Computed values

Q: What does rSCAN give for Zn4SiIBr3 [P-43m] (remark: doubtful: it includes the strain energy of another functional's geometry)?
A: The ΔE_f is -0.10 eV atom⁻¹.